Al$_{4}$S$_{4}$BrClI$_{2}$ (P1); r2SCAN+D3(BJ) (remark: doubtful); conduction-band effective mass 0.55 mₑ
Cs2RbBr3F6 (C2/m); PBEsol+D3(BJ); conduction-band effective mass 1.12 mₑ